First-principles data

Calculations on Ag2MnSnCl6 [R-3] with r2SCAN+U+rVV10 yield a mean atoms-in-molecules (AIM) charge on Ag of 0.61 e, a mean atoms-in-molecules (AIM) charge on Mn of 1.46 e, a mean atoms-in-molecules (AIM) charge on Sn of 1.36 e and a mean atoms-in-molecules (AIM) charge on Cl of -0.68 e.
With r2SCAN+U, we obtain for triclinic Bi4Cu3V2O14 [P-1, #2] a mean atoms-in-molecules (AIM) charge on Bi of 2.00 e, a mean atoms-in-molecules (AIM) charge on Cu of 1.20 e, a mean atoms-in-molecules (AIM) charge on V of 2.26 e and a mean atoms-in-molecules (AIM) charge on O of -1.15 e.
Calculations on monoclinic Rb3Cu8S6 [C2/m, #12] with r²SCAN yield a mean atoms-in-molecules (AIM) charge on Rb of 0.80 e, a mean atoms-in-molecules (AIM) charge on Cu of 0.43 e and a mean atoms-in-molecules (AIM) charge on S of -0.97 e.
Calculations on monoclinic CdAsSe2Cl [C2/m, #12] with r2SCAN+rVV10 yield a mean atoms-in-molecules (AIM) charge on Cd of 1.01 e, a mean atoms-in-molecules (AIM) charge on As of 0.67 e, a mean atoms-in-molecules (AIM) charge on Se of -0.51 e and a mean atoms-in-molecules (AIM) charge on Cl of -0.64 e.